Simulation summary

When the reaction H2* → 2 H* on Si-terminated tetragonal MoSi2(112) precovered with 9.7 H per nm² (1.24 nm² cell) is calculated with optB88-vdW//rev-vdW-DF2 (remark: the same calculation in rev-vdW-DF2 missed its lab check on clean surfaces' barriers; the surface itself rearranges; the barrier may be too high, as the path starts above the reactants' lowest state; the layer rearranges into a higher form than its reference, and a lower one may exist; DFT didn't follow the whole path), the transition-state energy relative to the separately adsorbed products is 1.21 eV.

We ran rev-vdW-DF2 on the reaction H2* → 2 H* on Ru(0001) precovered with 2.9 tmm per nm² (1.02 nm² cell, tmm: trimethylenemethane) (remark: this method missed its lab check on clean surfaces' barriers) and found that its transition-state energy relative to the separately adsorbed products is 0.61 eV, its transition-state energy referenced to the vapour-phase reactant is -0.25 eV and its change in apparent activation energy relative to the clean surface, both measured from the gas phase is 0.24 eV.